Computed values

rev-vdW-DF2 run on AlGaSb2 (space group #186) finished: atomic volume = 28.1 Å³/atom
DFT (PBEsol) run on stannite CdCu2SiTe4, (110) plane strained biaxially by +1.2% finished: atomic volume = 27.8 Å³/atom
DFT (PBEsol) run on AgF6Rb (space group #166) finished: atomic volume = 16.3 Å³/atom
rMS-RPBEl run on FeH4Na2 (space group #139) (remark: doubtful: the cell isn't fully relaxed) finished: atomic volume = 10.0 Å³/atom
PET-OMat-S (machine-learned potential) run on CdHgSe2 (space group P-4m2) finished: atomic volume = 30.4 Å³/atom
r2SCAN meta-GGA run on CaF6MgRb2 (space group #225) finished: atomic volume = 15.2 Å³/atom
HSE06 hybrid DFT run on LaAsO4 (space group I41/a) finished: atomic volume = 13.3 Å³/atom
r2SCAN meta-GGA run on Co21NiPt2 (space group Immm), at 1.5 GPa finished: atomic volume = 11.2 Å³/atom